Task: estimate the DFT (r2SCAN) result for Sn2Ge2SSe3 in R3m.
Answer: formation energy -0.28 eV/atom

Task: estimate the DFT (r2SCAN) result for La$_4$O$_4$TeS in Cmmm ((100) biaxial strain, ε$_∥$ = +1.6%, ε$_⊥$ = 0).
Answer: lowest ω$_{opt}$(Γ) (< 0 if imaginary) 26.89 cm^-1, average ε$_∞$ 5.602 and static refractive index n(0) averaged over directions 2.367

Q: What does DFT-PBEsol give for Zn$_2$Hg$_2$CdS$_5$ in I$\bar{4}$m2?
A: The volume per atom is 22.6 Å³ per atom.

Task: estimate the r2SCAN+rVV10 result for PbLi$_2$F$_6$ in P$\bar{3}$1m.
Answer: volume per atom 11.0 Å³ per atom

Q: What does r2SCAN+rVV10 give for AlSiTe3 in C2/m?
A: The volume per atom is 29.2 Å³ per atom.

Q: What does rVV10 give for Ga$_3$InTe$_2$Se$_2$ in R3m (under biaxial strain of -1% in the (0001) plane)?
A: The volume per atom is 29.4 Å³ per atom.

Q: What does DFT-PBEsol give for Ti3AlC in Pm-3m (+0.75% uniaxial strain along [110])?
A: The volume per atom is 14.3 Å³ per atom.

Task: estimate the HISS result for Pd$_7$Ti in Fm$\bar{3}$m.
Answer: calculated bandgap 0.00 eV

Task: estimate the DFT (r2SCAN) result for Au$_2$ScBa in P4/mmm.
Answer: room-temperature resistivity 43.3 micro-ohm cm

Task: estimate the MS2 result for YHfPt4Ge2 in P-6m2 (remark: doubtful: it includes the strain energy of another functional's geometry).
Answer: formation energy -0.95 eV/atom

Task: estimate the hybrid DFT (HSE06) result for Cd$_3$MgS$_2$Se$_2$ in Pm.
Answer: m$_e$* 0.17 m0

Task: estimate the hybrid DFT (HSE06) result for VCuNi in P-6m2.
Answer: lowest ω$_{opt}$(Γ) (< 0 if imaginary) -187.8 cm^-1

Task: estimate the AM05 result for Bi$_2$Sr$_2$Ba$_2$O in I4/mmm (remark: doubtful: the cell and its end members may not have kept one structure).
Answer: ΔH$_{mix}$ relative to Ba$_4$Bi$_2$O (I4/mmm) and Sr$_4$Bi$_2$O (I4/mmm) 73.95 meV per atom

Q: What does DFT (r2SCAN) give for CdPt$_2$CaSr in Imm2?
A: The lowest ω$_{opt}$(Γ) (< 0 if imaginary) is 75.72 cm^-1.

Task: estimate the hybrid DFT (HSE06) result for InCuHf$_2$ in P4/mmm.
Answer: average DOS within approximately ±0.2 eV of the Fermi level 0.452 states/eV per atom, Fermi velocity averaged over the Fermi surface 3.104 10⁵ m/s, shear modulus (VRH average) 34.87 GPa, Young's modulus (Voigt–Reuss–Hill average) 95.00 GPa, C11 150.3 GPa and C12 83.27 GPa

Task: estimate the DFT-PBEsol result for Ga$_2$Au$_2$HfBa in Amm2.
Answer: volume per atom 22.2 Å³ per atom